Compound; Symmetry; System; Method; Remark; Result
CuPdHfSi2; I-4m2; (1 0 0) surface, slab thickness = 3.8 Å; v2-sregTM; -; N(E) within ~0.2 eV of EF 0.556 states/eV per atom
SnReMo2S8; Cm; -; rVV10; doubtful: it relaxed to a cell whose proportions differ from the given one's by over 8%; N(E) within ~0.4 eV of EF 0.140 states/eV per atom
Ca2CdI6; C2/m; sheet, 1 layer; TASK; -; ionization potential (IP) 7.1 eV
delafossite YCuO2; R-3m; Nb substituting for Cu, 25% Nb; r²SCAN; doubtful: the cells may differ in a second way, such as a distortion that only some of them made, so their differences needn't come from the stated change; highest spin magnetic moment among all atomic sites 0.858 μ_B
Nb2Na2Se3S; P3m1; (11-20) surface, slab thickness = 5.2 Å; WC; doubtful: it includes the strain energy of another functional's geometry; surface energy σ 1.0 J/m2
SnS2; I41/amd; Lu substituting for Sn, 1 in 8; r²SCAN; doubtful: the moment doesn't fit the electron count, so bands are partly filled on this k-mesh; "total magnetic moment per cell 0.521 μ_B; highest spin magnetic moment among all atomic sites 0.058 μ_B"
NiBe5MgO8; Immm; -; AK13; -; hole effective mass (harmonic mean over directions) 1.308 m_e
AgAuSb; F-43m; (1 1 0) surface, slab thickness = 9.1 Å; MGGAC; -; calculated bandgap energy 0.0 eV
HfNb3WC5; R3m; Zr substituting for W, 1 in 4; HSE06; -; substitution energy E_sub -3.0 eV
ZrSc2O; P63/mmc; (10-10) surface, slab thickness = 10.9 Å; PBEsol; -; calculated bandgap energy 0.0 eV
PdSrP; P-6m2; neutral vacant Sr site, simulation box of 24 atoms; PBEsol; -; N(E) within ~0.4 eV of EF 0.557 states/eV per atom
cesium ozonide; P21/c; -; SOGGA; -; N(E) within ~0.4 eV of EF 0.658 states/eV per atom
Pd5Sn; Cmmm; (100) surface, 8.0 Å film; LDA; -; work function φ 5.2 eV
Al2ScN3; P3m1; neutral vacant Al site (site 1 of 4), 48-atom supercell, elemental reference states; PET-OMat-S (machine-learned potential); -; formation energy E_f 8.2 eV
copper zinc silicon selenide; Pmn21; Cr incorporated on the Si sublattice, 1-in-4 replacement; vdW-DF2; doubtful: it includes the strain energy of another functional's geometry; substitution energy E_sub -0.3 eV
theta-CuAl2; I4/mcm; vanadium incorporated on the Cu sublattice, 12.5% V-doped; r²SCAN; -; N(E) within ~0.4 eV of EF 0.388 states/eV per atom
CrMnAl; I4mm; (100) surface, 5.7 Å film; MACE-MPA-0 (machine-learned potential); -; surface energy σ 2.5 J/m2
Nb12CS15; Pm; -; r²SCAN; -; "length of lattice vector a 9.561 Å; unit-cell parameter b 6.746 Å; unit-cell parameter c 9.684 Å"
CsCl-type RuTi; -; Fe incorporated on the Ti sublattice, 1-in-16 replacement; r²SCAN; -; "length of lattice vector a 3.062 Å; doped-site bond distance d_avg, averaged over the 8 nearest neighbours 2.664 Å; ΔV_atom/V_atom -0.489 %"
Sn3Se4; C2/m; (1 1 0) surface, slab thickness = 11.5 Å; SevenNet-0 (machine-learned potential); -; surface energy σ 0.2 J/m2
Ga2GeO5; Pnnm; C incorporated on the Ga sublattice (5-fold site), 1-in-8 replacement; r²SCAN+D3(BJ)-ATM; doubtful; "total magnetic moment per cell 0.500 μ_B; highest spin magnetic moment among all atomic sites 0.090 μ_B"
PtLa; -; (110) thin film, around 13 angstroms thick, outermost lanthanum swapped out for gadolinium; HSE06; -; net magnetization 1.2 μ_B/atom
Cr3B2; P4/mbm; -; r²SCAN+rVV10; -; N(E) within ~0.4 eV of EF 0.738 states/eV per atom
Li2PbGeCl6; R3; Sb substituting for Ge, 1 in 4; HSE06; doubtful: it includes the strain energy of another functional's geometry; substitution energy E_sub 1.9 eV
LiPoO2Br; P21/m; (0 0 1) surface, slab thickness = 7.2 Å; r²SCAN; -; surface energy σ 0.8 J/m2
AuTi; -; (100) thin film, around 14 angstroms thick, outermost gold swapped out for platinum; PBEsol; -; work function φ 4.4 eV
Cu10NiCo3; C2; -; HSE06; -; calculated bandgap energy 0.0 eV
HgCu2SiSeTe3; Cm; In incorporated on the Hg sublattice, 1-in-4 replacement; r²SCAN; -; "length of lattice vector a 8.682 Å; unit-cell parameter b 8.612 Å; unit-cell parameter c 7.150 Å; doped-site bond distance d_avg, averaged over the 4 nearest neighbours 2.870 Å; ΔV_atom/V_atom 0.890 %"
strontium orthosilicate; Fddd; -; MACE-MPA-0 (machine-learned potential); -; atomic volume 16 Å^3/atom
Pd2HfSr; P4/mmm; (1 1 0) surface, slab thickness = 7.2 Å; BLYP; -; work function φ 2.6 eV
CrCs4Se2S2; C2; -; HSE06; -; atomic volume 40 Å^3/atom
ordered Sn0.4375Ge0.375Si0.1875; P3m1; -; r²SCAN; -; N(E) within ~0.4 eV of EF 0.128 states/eV per atom